Calculated properties

Task: estimate the r2SCAN meta-GGA result for substitutional N on the C site at the C-core vacancy-type Frank partial in SiC (P6₃mc, No. 186) (4H polytype, b = 1/4[0001], u = ⟨11-20⟩, stacking-fault plane (0001), lowest-energy core model found, linear defect density 1 per 12.3 Å) (remark: this method missed its lab check in Si).
Answer: dislocation binding energy of the defect with charge +1, positive if attractive 0.82 eV